Relaxed structures from a DFT study of an O vacancy near the interface of amorphous Al2O3 on ZnO(11-20)

They can include metastable forms and reference structures, such as a clean host or a free molecule. Learned potentials proposed many of the starting structures, and made any amorphous part.

A periodic cell (Al50O138Zn64), relaxed in HSE06:
252
Lattice="11.2082 0 0 0 10.4233 0 0 0 24.4161" pbc="T T T"
O 7.517 0.178 0.319
O 7.535 5.147 0.529
O 3.949 7.203 0.508
Zn 9.53 10.187 0.549
O 10.038 1.638 0.59
Zn 3.794 5.207 0.628
Zn 7.558 7.153 0.599
O 3.757 2.112 0.823
Zn 1.839 2.642 0.808
O 1.847 4.635 0.751
O 9.535 7.273 0.792
Zn 1.964 7.908 0.759
O 2.019 9.809 0.797
Zn 3.743 0.113 0.909
Zn 9.396 5.167 0.937
Zn 6.745 0.183 2.203
O 6.716 2.16 2.163
Zn 6.63 5.139 2.245
Zn 10.389 2.478 2.287
O 4.716 4.658 2.273
Zn 4.849 7.849 2.259
O 4.9 9.844 2.295
O 10.362 9.765 2.321
Zn 1.018 10.405 2.322
O 1.097 1.966 2.428
Zn 4.861 2.689 2.378
O 10.413 4.488 2.395
O 1.117 7.191 2.432
O 6.651 7.18 2.364
Zn 10.455 7.814 2.403
Zn 1.038 5.241 2.465
Zn 7.626 2.608 3.842
O 7.601 9.83 3.819
O 9.487 1.957 3.945
O 7.596 4.587 3.891
O 3.91 7.234 3.901
Zn 7.62 7.83 3.904
Zn 3.913 10.415 3.939
O 3.928 1.978 3.955
Zn 2.054 2.588 4.012
O 2.031 4.574 4.008
Zn 9.463 5.179 4.007
Zn 3.882 5.256 3.95
O 9.486 7.159 3.993
Zn 2.042 7.851 4.019
O 2.032 9.821 3.968
Zn 9.483 10.399 3.951
O 6.731 1.965 5.51
O 4.833 4.586 5.55
Zn 6.707 5.211 5.527
Zn 4.852 7.803 5.546
O 4.852 9.782 5.545
Zn 6.724 10.404 5.504
O 1.107 1.96 5.622
Zn 4.867 2.6 5.566
Zn 10.441 2.568 5.56
O 10.437 4.551 5.597
Zn 1.095 5.188 5.63
O 1.107 7.17 5.626
O 6.722 7.191 5.568
Zn 10.438 7.785 5.596
O 10.431 9.77 5.573
Zn 1.096 10.403 5.59
Zn 7.667 2.558 7.137
O 7.646 4.543 7.136
O 7.653 9.758 7.131
O 9.536 1.929 7.201
O 3.933 1.952 7.179
Zn 2.059 2.568 7.234
O 2.046 4.55 7.235
Zn 3.913 5.18 7.189
Zn 9.52 5.155 7.236
O 9.522 7.139 7.221
O 3.926 7.162 7.179
Zn 2.052 7.781 7.242
Zn 7.654 7.777 7.195
O 2.045 9.763 7.202
Zn 3.918 10.391 7.165
Zn 9.524 10.369 7.226
O 6.762 1.914 8.781
Zn 10.481 2.518 8.821
Zn 4.897 2.557 8.785
O 4.851 4.541 8.81
O 10.461 4.502 8.846
Zn 6.725 5.155 8.757
O 6.739 7.137 8.847
Zn 10.475 7.748 8.825
Zn 4.867 7.77 8.8
O 4.865 9.747 8.77
Zn 1.114 10.373 8.83
Zn 6.745 10.351 8.78
O 1.156 1.934 8.876
Zn 1.12 5.135 8.874
O 1.14 7.123 8.879
O 10.459 9.728 8.853
O 7.67 4.489 10.331
O 3.992 1.934 10.407
Zn 7.73 2.505 10.378
Zn 3.92 5.137 10.434
O 3.962 7.12 10.432
O 9.563 7.07 10.434
O 2.05 9.714 10.415
O 7.697 9.682 10.364
Zn 3.908 10.37 10.371
O 9.591 1.831 10.454
Zn 2.119 2.538 10.497
O 2.048 4.533 10.501
Zn 9.546 5.074 10.504
Zn 2.091 7.747 10.477
Zn 7.697 7.714 10.465
Zn 9.576 10.256 10.557
O 4.926 9.731 11.935
Zn 10.627 2.37 12.034
Zn 6.813 5.08 12.012
O 6.799 1.833 12.051
Zn 4.888 2.487 12.081
O 10.525 4.349 12.097
O 4.904 4.513 12.091
Zn 10.459 7.611 12.098
Zn 4.873 7.736 12.075
Zn 6.817 10.222 12.066
O 1.304 1.79 12.158
Zn 1.158 5.089 12.231
O 6.733 7.065 12.244
O 10.52 9.596 12.226
Zn 1.2 10.238 12.158
O 1.218 7.152 12.251
O 8.015 4.125 13.144
O 9.221 6.504 13.221
O 8.068 9.254 13.197
O 2.664 9.404 13.228
O 9.302 1.535 13.437
O 3.724 1.603 13.389
Al 7.757 2.446 13.442
O 2.469 4.173 13.396
O 3.747 6.776 13.417
Al 4.15 10.319 13.512
Al 4.006 5.02 13.589
Al 7.851 7.555 13.594
Al 2.283 7.753 13.599
Al 9.661 4.819 13.666
Al 2.175 2.405 13.761
Al 9.581 9.939 13.922
O 0.566 2.873 14.378
O 0.2 5.542 14.377
O 5.52 9.988 14.48
O 11.081 0.261 14.638
O 6.776 2.007 14.829
Al 10.385 1.951 14.866
O 4.905 4.228 14.864
O 9.922 8.335 14.858
O 9.516 3.707 15.103
O 1.347 8.119 15.104
Al 11.13 7.068 15.174
Al 1.263 4.343 15.326
O 7.498 7.318 15.34
Al 6.777 0.276 15.393
O 8.537 10.392 15.528
O 2.713 5.554 15.729
Al 0.969 9.855 15.737
O 2.403 0.366 15.759
O 2.509 2.992 15.783
Al 6.142 3.227 15.96
Al 3.767 4.167 16.262
O 6.854 4.857 16.262
O 4.958 7.718 16.337
Al 8.95 7.796 16.286
Al 6.277 6.522 16.438
O 10.124 1.823 16.627
O 10.277 6.651 16.657
Al 9.956 3.576 16.81
Al 3.144 1.523 16.869
O 0.349 4.362 16.91
O 4.637 2.712 16.954
Al 3.413 6.756 16.987
O 6.322 0.084 17.077
Al 9.438 0.188 17.093
O 11.067 9.731 17.236
O 7.264 2.752 17.361
O 4.543 5.397 17.465
Al 5.003 9.141 17.612
O 1.695 6.832 17.741
O 8.684 8.793 17.691
O 3.931 0.096 17.871
Al 7.41 4.578 17.921
Al 0.154 5.921 18.005
O 7.185 6.576 18.004
Al 7.017 1.267 18.231
O 9.172 4.434 18.173
O 2.13 1.629 18.439
O 3.831 7.93 18.391
O 8.666 0.742 18.629
O 2.756 4.195 18.857
Al 7.566 8.077 18.87
Al 11.061 9.039 18.894
Al 4.49 4.501 19.015
Al 1.302 3.085 19.101
Al 2.325 7.685 19.148
O 6.117 9.089 19.133
Al 2.801 0.163 19.191
O 6.245 4.175 19.235
O 10.644 7.314 19.153
O 1.597 9.273 19.319
O 10.846 2.416 19.381
O 0.356 4.779 19.435
Al 9.939 3.96 19.774
O 6.27 1.472 19.915
Al 9.668 1.287 20.089
O 10.37 9.981 20.233
O 8.613 2.772 20.341
Al 5.69 10.255 20.412
Al 6.939 3.14 20.518
O 2.187 6.678 20.494
O 8.13 7.701 20.491
Al 2.327 4.841 20.652
Al 9.772 6.904 20.678
O 3.894 10.32 20.65
O 4.192 4.778 20.752
O 1.79 3.068 20.853
O 9.416 5.182 20.97
O 6.844 4.368 21.828
O 11.02 7.535 21.779
O 6.622 9.627 21.795
O 1.381 0.226 22.045
O 10.145 1.264 21.986
Al 10.872 10.036 21.981
Al 5.257 5.106 22.095
Al 7.116 7.764 22.077
Al 1.671 2.03 22.203
O 5.468 6.868 22.166
Al 1.594 7.087 22.154
O 1.85 5.28 22.346
Al 3.131 10.146 22.332
O 2.923 8.304 22.545
Al 8.582 4.897 22.616
O 3.316 1.604 22.728
O 8.476 6.786 22.779
O 8.659 3.231 23.314
Al 10.133 2.316 23.42
O 0.695 2.904 23.448
Al 4.559 7.931 23.4
O 10.168 9.225 23.39
O 4.523 4.264 23.475
Al 10.258 7.364 23.532
O 4.562 9.834 23.535
Al 6.378 10.013 23.546
O 10.291 5.221 23.57
Al 4.563 2.485 23.671
Al 0.841 4.99 23.72
O 6.462 8.251 23.847
O 0.873 6.949 23.905
Zn 7.13 2.319 24.29

A periodic cell (Al50O138Zn64), relaxed in HSE06:
252
Lattice="11.2082 0 0 0 10.4233 0 0 0 24.4161" pbc="T T T"
O 3.935 7.195 0.498
O 7.539 10.085 0.538
O 9.923 1.673 0.56
O 7.48 4.681 0.621
Zn 3.791 5.201 0.627
Zn 9.563 10.205 0.565
O 1.84 4.636 0.74
O 3.753 2.113 0.831
Zn 1.83 2.64 0.801
O 9.482 7.26 0.804
Zn 7.636 7.81 0.8
Zn 1.967 7.925 0.756
O 2.012 9.826 0.799
Zn 3.747 0.108 0.923
Zn 9.284 5.193 0.888
Zn 6.618 5.172 2.249
Zn 6.715 0.158 2.285
O 6.652 2.079 2.296
Zn 10.336 2.509 2.257
O 10.373 4.519 2.345
O 4.697 4.668 2.283
Zn 4.82 7.82 2.262
O 4.861 9.804 2.323
O 10.371 9.758 2.334
Zn 1.02 10.413 2.336
O 1.047 1.977 2.407
Zn 4.845 2.693 2.406
O 1.115 7.188 2.42
O 6.67 7.194 2.351
Zn 10.464 7.808 2.416
Zn 1.005 5.234 2.45
O 9.472 1.963 3.937
Zn 7.602 2.617 3.882
O 7.573 4.603 3.912
O 3.901 7.217 3.909
O 7.603 9.791 3.885
O 3.879 1.975 3.97
Zn 2.011 2.585 4.003
O 1.996 4.571 3.997
Zn 3.852 5.237 3.961
Zn 9.449 5.166 3.989
O 9.482 7.151 3.991
Zn 2.033 7.843 4.018
Zn 7.613 7.808 3.963
O 2.015 9.812 3.977
Zn 3.895 10.414 3.956
Zn 9.472 10.404 3.955
Zn 6.71 10.403 5.537
O 1.085 1.955 5.623
O 6.71 1.96 5.553
Zn 4.843 2.586 5.572
Zn 10.42 2.563 5.556
O 10.419 4.547 5.587
O 4.808 4.574 5.558
Zn 1.076 5.183 5.628
Zn 6.684 5.192 5.55
O 1.097 7.165 5.624
O 6.698 7.173 5.594
Zn 4.833 7.8 5.557
Zn 10.429 7.783 5.597
O 4.837 9.776 5.559
O 10.419 9.766 5.578
Zn 1.081 10.399 5.598
O 3.915 1.945 7.192
O 9.526 1.924 7.203
Zn 2.043 2.563 7.231
Zn 7.657 2.554 7.162
O 2.029 4.545 7.232
O 7.636 4.538 7.152
Zn 9.509 5.149 7.231
Zn 3.896 5.173 7.197
O 9.513 7.133 7.22
O 3.912 7.154 7.187
Zn 2.039 7.776 7.242
Zn 7.645 7.771 7.213
O 7.645 9.748 7.155
O 2.033 9.756 7.206
Zn 3.905 10.386 7.178
Zn 9.514 10.364 7.231
O 6.751 1.908 8.8
Zn 10.475 2.515 8.819
Zn 4.888 2.553 8.789
O 4.84 4.537 8.815
O 10.453 4.498 8.841
Zn 6.713 5.152 8.768
Zn 10.469 7.744 8.822
Zn 4.859 7.766 8.804
O 4.857 9.742 8.778
Zn 6.735 10.347 8.797
Zn 1.107 10.37 8.833
O 1.149 1.93 8.878
Zn 1.112 5.13 8.876
O 1.132 7.117 8.879
O 6.729 7.131 8.86
O 10.454 9.723 8.854
O 7.666 4.485 10.337
O 3.99 1.931 10.414
Zn 7.729 2.503 10.387
Zn 3.916 5.134 10.442
O 3.959 7.116 10.436
O 9.559 7.065 10.431
O 2.047 9.71 10.414
O 7.695 9.677 10.373
Zn 3.904 10.368 10.38
O 9.589 1.827 10.453
Zn 2.118 2.535 10.494
O 2.044 4.529 10.501
Zn 9.542 5.07 10.499
Zn 2.09 7.745 10.472
Zn 7.694 7.71 10.47
Zn 9.572 10.253 10.556
O 4.928 9.727 11.94
Zn 10.633 2.365 12.025
Zn 6.809 5.076 12.016
O 6.801 1.83 12.057
Zn 4.893 2.486 12.083
O 10.528 4.343 12.089
O 4.901 4.511 12.097
Zn 10.464 7.608 12.089
Zn 4.878 7.734 12.074
Zn 6.818 10.221 12.074
O 1.309 1.786 12.156
Zn 1.16 5.087 12.231
O 6.736 7.061 12.247
O 1.222 7.151 12.246
O 10.521 9.591 12.22
Zn 1.201 10.235 12.157
O 8.018 4.123 13.141
O 9.229 6.502 13.217
O 8.072 9.251 13.199
O 2.668 9.403 13.225
O 9.309 1.531 13.429
O 3.732 1.6 13.388
Al 7.766 2.444 13.442
O 2.47 4.171 13.405
O 3.753 6.775 13.415
Al 4.154 10.317 13.518
Al 4.009 5.02 13.601
Al 7.859 7.551 13.591
Al 2.29 7.752 13.589
Al 9.666 4.815 13.654
Al 2.183 2.395 13.759
Al 9.589 9.935 13.915
O 0.577 2.867 14.375
O 0.214 5.54 14.359
O 5.529 9.989 14.482
O 11.096 0.257 14.622
O 6.789 2.004 14.831
O 9.931 8.333 14.849
Al 10.396 1.943 14.855
O 4.919 4.22 14.865
O 9.526 3.703 15.087
O 1.356 8.115 15.094
Al 11.14 7.065 15.155
Al 1.286 4.342 15.302
O 7.514 7.311 15.337
Al 6.793 0.272 15.39
O 8.555 10.396 15.52
O 2.425 0.361 15.742
O 2.739 5.551 15.716
Al 0.988 9.853 15.718
O 2.525 2.984 15.778
Al 6.155 3.223 15.96
Al 3.779 4.16 16.264
O 6.873 4.851 16.258
O 4.98 7.716 16.331
Al 8.966 7.788 16.28
Al 6.295 6.516 16.436
O 10.141 1.823 16.616
O 10.299 6.648 16.644
Al 9.982 3.578 16.786
Al 3.163 1.515 16.86
O 0.372 4.367 16.886
O 4.652 2.708 16.959
Al 3.444 6.755 16.977
O 6.347 0.075 17.076
Al 9.457 0.186 17.084
O 11.092 9.737 17.218
O 7.277 2.745 17.361
O 4.565 5.393 17.458
Al 5.03 9.139 17.613
O 1.732 6.833 17.728
O 8.703 8.794 17.676
O 3.954 0.089 17.859
Al 7.432 4.57 17.913
Al 0.191 5.92 17.98
O 7.207 6.578 17.998
O 9.198 4.433 18.145
Al 7.039 1.259 18.232
O 2.155 1.614 18.432
O 3.869 7.921 18.393
O 8.689 0.736 18.625
O 2.774 4.178 18.828
Al 7.584 8.085 18.857
Al 11.108 9.049 18.87
Al 4.506 4.481 19.001
Al 1.331 3.067 19.089
O 10.693 7.326 19.122
Al 2.359 7.681 19.14
O 6.143 9.099 19.143
Al 2.841 0.159 19.19
O 6.264 4.175 19.227
O 1.637 9.272 19.308
O 10.873 2.407 19.366
O 0.397 4.772 19.412
Al 9.973 3.959 19.733
O 6.303 1.47 19.922
Al 9.694 1.28 20.082
O 10.401 9.969 20.209
O 8.645 2.788 20.307
Al 5.729 10.256 20.437
Al 6.968 3.14 20.506
O 2.203 6.677 20.486
O 8.152 7.717 20.477
Al 2.321 4.836 20.633
Al 9.806 6.957 20.632
O 4.186 4.744 20.735
O 3.929 10.323 20.656
O 1.805 3.059 20.845
O 9.465 5.23 20.888
O 6.856 4.377 21.809
O 11.037 7.592 21.759
O 6.658 9.635 21.83
O 1.399 0.216 22.043
O 10.15 1.215 21.965
Al 10.892 9.985 21.968
Al 5.256 5.1 22.063
O 5.441 6.86 22.083
Al 1.604 7.098 22.141
Al 7.106 7.733 22.061
Al 1.685 2.021 22.197
O 1.832 5.285 22.33
Al 3.155 10.15 22.335
Al 8.671 4.946 22.492
O 2.936 8.309 22.535
O 3.335 1.606 22.728
O 8.48 6.779 22.755
O 8.766 3.299 23.126
Al 10.136 2.292 23.375
O 0.692 2.879 23.44
Al 4.557 7.906 23.378
O 10.178 9.214 23.409
O 4.534 4.266 23.465
Al 10.249 7.351 23.526
O 10.299 5.303 23.559
O 4.577 9.836 23.555
Al 6.401 9.969 23.6
Al 4.566 2.486 23.689
Al 0.842 5.022 23.721
O 6.399 8.16 23.789
O 0.88 6.972 23.895
Zn 7.124 2.896 24.26

A periodic cell (Al50O139Zn64), relaxed in r2SCAN:
253
Lattice="11.2082 0 0 0 10.4233 0 0 0 24.4161" pbc="T T T"
Zn 7.578 2.223 0.169
O 7.694 5.228 0.322
O 7.611 0.115 0.386
O 4.006 7.197 0.544
Zn 3.914 5.203 0.64
Zn 7.63 7.294 0.566
Zn 9.607 10.395 0.579
O 9.916 1.911 0.67
Zn 2.002 7.872 0.744
O 3.887 2.064 0.836
O 9.608 7.334 0.777
O 2.036 9.781 0.813
Zn 3.774 0.067 0.908
Zn 2.012 2.673 0.907
O 2.004 4.718 0.882
Zn 9.53 5.293 0.98
O 6.837 2.165 2.107
Zn 6.771 5.149 2.115
Zn 6.815 0.127 2.198
O 4.875 4.65 2.265
O 6.743 7.168 2.322
Zn 4.92 7.84 2.253
O 4.963 9.835 2.304
O 10.42 9.849 2.308
Zn 1.098 0.004 2.352
Zn 10.501 2.581 2.369
Zn 4.968 2.68 2.368
Zn 10.52 7.895 2.409
O 1.174 1.985 2.481
O 10.502 4.583 2.458
Zn 1.133 5.307 2.541
O 1.163 7.251 2.46
Zn 7.704 2.63 3.824
O 7.671 4.61 3.817
O 7.665 9.835 3.824
Zn 3.982 0.004 3.932
O 4.017 1.988 3.939
Zn 3.991 5.253 3.924
O 3.981 7.23 3.891
Zn 7.673 7.839 3.89
Zn 9.542 0.013 3.961
O 9.555 1.989 3.979
Zn 9.524 5.233 4.048
O 9.546 7.208 3.984
Zn 2.122 7.874 4.039
O 2.103 9.841 3.991
Zn 2.145 2.607 4.055
O 2.137 4.588 4.051
O 6.795 1.974 5.472
O 4.908 4.586 5.542
Zn 6.776 5.211 5.475
O 6.776 7.188 5.541
Zn 4.907 7.805 5.542
O 4.91 9.782 5.539
Zn 6.776 10.413 5.497
O 1.166 1.974 5.639
Zn 4.931 2.607 5.567
Zn 10.505 2.591 5.592
O 10.501 4.572 5.615
Zn 1.162 5.206 5.648
O 1.161 7.184 5.627
Zn 10.496 7.807 5.601
O 10.484 9.788 5.573
Zn 1.147 10.42 5.601
Zn 7.712 2.561 7.118
O 7.694 4.544 7.098
O 7.696 9.754 7.115
Zn 3.956 10.389 7.145
O 3.979 1.948 7.159
O 9.576 1.929 7.204
O 2.101 4.551 7.247
Zn 3.965 5.18 7.168
Zn 9.563 5.163 7.247
O 9.561 7.143 7.208
O 3.967 7.159 7.159
Zn 7.692 7.776 7.182
O 2.087 9.763 7.208
Zn 9.563 10.372 7.227
Zn 2.109 2.573 7.257
Zn 2.095 7.784 7.254
O 6.793 1.903 8.746
Zn 6.763 5.145 8.724
O 4.898 9.735 8.744
Zn 10.511 2.512 8.831
Zn 4.931 2.55 8.774
O 4.891 4.53 8.79
O 10.493 4.493 8.849
O 6.767 7.124 8.821
Zn 10.5 7.744 8.826
Zn 4.896 7.76 8.791
Zn 6.775 10.342 8.761
Zn 1.134 10.369 8.825
O 1.185 1.926 8.876
Zn 1.149 5.131 8.872
O 1.163 7.116 8.87
O 10.483 9.721 8.851
O 7.701 4.466 10.299
O 7.719 9.664 10.338
Zn 3.909 10.359 10.321
O 9.61 1.809 10.447
O 4.003 1.921 10.38
Zn 7.752 2.483 10.354
Zn 3.938 5.116 10.403
O 3.968 7.098 10.403
O 9.579 7.053 10.421
Zn 7.711 7.697 10.45
O 2.06 9.694 10.406
Zn 2.131 2.529 10.508
O 2.065 4.52 10.495
Zn 9.572 5.059 10.508
Zn 2.098 7.728 10.484
Zn 9.596 10.233 10.56
O 4.921 9.71 11.875
O 6.8 1.802 12.01
Zn 10.639 2.35 12.03
Zn 6.833 5.056 11.973
Zn 4.867 7.718 12.048
Zn 6.817 10.189 12.039
Zn 4.894 2.462 12.059
O 10.534 4.33 12.103
O 4.928 4.485 12.053
Zn 10.462 7.582 12.101
Zn 1.206 10.217 12.148
O 1.312 1.767 12.157
Zn 1.164 5.07 12.228
O 6.72 7.036 12.203
O 10.537 9.57 12.222
O 1.22 7.127 12.253
O 8.012 4.099 13.132
O 8.084 9.211 13.14
O 9.204 6.477 13.197
O 2.663 9.381 13.217
O 9.299 1.518 13.422
O 3.732 1.584 13.379
Al 7.746 2.415 13.411
O 2.487 4.146 13.355
O 3.752 6.754 13.402
Al 4.02 4.995 13.541
Al 4.155 10.294 13.456
Al 7.827 7.523 13.564
Al 2.284 7.732 13.61
Al 9.656 4.8 13.679
Al 2.179 2.397 13.768
Al 9.574 9.906 13.908
O 0.557 2.862 14.373
O 0.182 5.525 14.402
O 5.539 9.925 14.393
O 11.057 0.234 14.656
O 6.745 1.986 14.792
Al 10.372 1.94 14.863
O 4.882 4.218 14.85
O 9.905 8.3 14.868
O 9.505 3.697 15.13
O 1.343 8.106 15.121
Al 11.128 7.051 15.213
O 7.455 7.293 15.311
Al 6.737 0.25 15.352
Al 1.218 4.321 15.38
O 8.491 10.354 15.474
O 2.378 0.355 15.783
O 2.485 2.978 15.79
O 2.664 5.534 15.758
Al 0.947 9.84 15.771
Al 6.13 3.217 15.928
O 6.825 4.85 16.25
Al 3.75 4.154 16.256
O 4.901 7.707 16.337
Al 8.903 7.742 16.277
Al 6.226 6.51 16.422
O 10.081 1.778 16.613
O 10.242 6.627 16.685
Al 3.123 1.505 16.901
O 4.627 2.684 16.936
Al 9.918 3.532 16.861
O 6.243 0.075 17.024
Al 9.386 0.126 17.03
O 0.314 4.331 16.963
Al 3.358 6.736 17.011
O 7.247 2.748 17.33
O 11.025 9.712 17.275
O 4.515 5.378 17.472
Al 4.951 9.121 17.622
O 8.624 8.772 17.656
O 1.632 6.829 17.769
O 3.887 0.078 17.91
Al 7.369 4.574 17.923
O 7.142 6.559 17.993
Al 0.089 5.929 18.06
Al 6.917 1.265 18.178
O 9.126 4.43 18.217
O 3.789 7.902 18.416
O 8.579 0.714 18.526
O 2.111 1.638 18.478
O 2.733 4.204 18.902
Al 7.536 8.051 18.871
Al 4.472 4.507 19.046
Al 11.006 9.058 18.969
Al 1.277 3.111 19.119
O 6.097 9.083 19.111
O 10.561 7.338 19.23
Al 2.276 7.678 19.179
Al 2.768 0.165 19.251
O 10.798 2.457 19.256
O 6.226 4.143 19.252
O 1.546 9.272 19.35
O 0.303 4.807 19.487
Al 9.605 1.326 19.834
Al 9.907 3.982 19.838
O 6.239 1.464 19.883
O 10.299 10.131 20.288
O 8.605 2.709 20.355
Al 5.69 10.245 20.41
O 2.142 6.659 20.519
O 8.084 7.682 20.502
Al 6.922 3.103 20.56
Al 2.316 4.823 20.721
O 3.905 10.28 20.663
O 4.178 4.782 20.787
Al 9.711 6.88 20.806
O 1.698 3.081 20.899
O 9.383 5.14 21.094
O 6.819 4.384 21.827
O 11.025 7.568 21.818
O 6.643 9.642 21.774
O 1.438 0.105 21.939
Al 10.906 10.269 22.006
Al 5.246 5.109 22.124
Al 7.139 7.832 22.114
O 10.688 1.619 22.176
Al 1.468 1.967 22.227
O 5.509 6.862 22.23
Al 1.587 7.081 22.188
Al 3.138 10.126 22.344
O 1.926 5.301 22.431
O 2.922 8.255 22.608
O 3.2 1.566 22.722
Al 8.434 4.848 22.763
O 8.623 6.87 22.776
O 8.565 3.108 23.191
O 6.01 1.595 23.35
Al 4.602 7.953 23.433
O 10.191 9.43 23.389
O 4.591 4.193 23.504
Al 10.291 7.624 23.527
Al 6.367 10.226 23.503
Al 4.482 2.409 23.585
Al 10.271 2.755 23.553
O 4.544 9.803 23.552
O 0.975 2.95 23.679
O 10.401 4.683 23.722
Al 0.974 4.918 23.828
O 6.508 8.35 23.839
O 0.783 6.903 23.953
